Calculated properties

* orthorhombic ordered Sn₀.₂₅Ge₀.₇₅O₂ in Pmmm, under biaxial strain of +3% in the (001) plane, other dimensions fixed: PET-MAD-S 1.6 (machine-learned potential) energy relative to the unstrained cell 34.84 meV/atom, mean in-plane stress, positive in tension 17.13 GPa
* 2H-SiC in P6₃mc, -1% biaxial strain parallel to (112̄0): MEAM (force field) energy relative to the unstrained cell 3.427 meV/atom, mean in-plane stress, positive in tension -5.346 GPa
* trigonal SnGeSi in P3̄m1, -1.5% [112̄0] uniaxial strain: GFN1-xTB (tight binding) energy relative to the unstrained cell 1.411 meV/atom, uniaxial stress, positive in tension -1.118 GPa
* Zn3InAlO6 in R3m, +2% biaxial strain in the (0001) plane: PET-OMat-S (machine-learned potential) energy relative to the unstrained cell 6.861 meV/atom, mean in-plane stress, positive in tension 4.464 GPa
* AlN, +0.75% shear, axes [0001] and [11̄00]: MACE-MPA-0 (machine-learned potential) energy relative to the unstrained cell 0.188 meV/atom, shear stress 0.760 GPa
* trigonal ordered TaW₀.₅Mo₀.₅Se₄ in P3m1, +1.5% biaxial strain parallel to (0001): PBE+D3(BJ) energy relative to the unstrained cell 5.807 meV/atom, mean in-plane stress, positive in tension 3.075 GPa
* tetragonal ordered Sn₀.₂Si₀.₈C in I4̄m2, under biaxial strain of +1.5% in the (100) plane, other dimensions fixed: PET-MAD-S 1.6 (machine-learned potential) energy relative to the unstrained cell 7.937 meV/atom, mean in-plane stress, positive in tension 7.226 GPa
* GeSi7 in Pm, +2.4% uniaxial strain along [001]: GFN1-xTB (tight binding) energy relative to the unstrained cell 4.805 meV/atom, uniaxial stress, positive in tension 2.875 GPa
* 4H-Ge in P63/mmc, -4.5% biaxial strain in the (0001) plane: PET-OMAD-S (machine-learned potential) energy relative to the unstrained cell 46.04 meV/atom, mean in-plane stress, positive in tension -7.636 GPa
* rhombohedral ScGaO₃ in R3c, -2% [0001] uniaxial strain: GGA-PBEsol energy relative to the unstrained cell 2.761 meV/atom, uniaxial stress, positive in tension -3.874 GPa
* monoclinic In₂AlAs₃ in Pm, -2.4% [100] uniaxial strain: MACE-MPA-0 (machine-learned potential) energy relative to the unstrained cell 3.225 meV/atom, uniaxial stress, positive in tension -1.557 GPa
* tetragonal ordered W₀.₅Mo₀.₅O₃ in P4mm, -0.75% biaxial strain parallel to (001): GGA-PBE energy relative to the unstrained cell 1.982 meV/atom, mean in-plane stress, positive in tension -2.764 GPa
* monoclinic ordered Cd₀.₂₅Zn₀.₇₅S₀.₂₅Te₀.₇₅ in Pm, +1% biaxial strain parallel to (001): Stillinger-Weber (force field) energy relative to the unstrained cell 1.561 meV/atom, mean in-plane stress, positive in tension 0.895 GPa
* orthorhombic PdAuSn₈ in C222, +0.8% [010] uniaxial strain: MACE-MPA-0 (machine-learned potential) energy relative to the unstrained cell 0.210 meV/atom, uniaxial stress, positive in tension 0.331 GPa
* monoclinic ordered PdNiGe₀.₅Si₁.₅ in Pm, +1.5% [001] uniaxial strain, lateral dimensions fixed: MACE-MPA-0 (machine-learned potential) energy relative to the unstrained cell 2.082 meV/atom, uniaxial stress, positive in tension 3.159 GPa
* Zr3Cu in Pm-3m, -0.5% uniaxial strain along [111]: PET-OMat-S (machine-learned potential) energy relative to the unstrained cell 0.126 meV/atom, uniaxial stress, positive in tension -0.401 GPa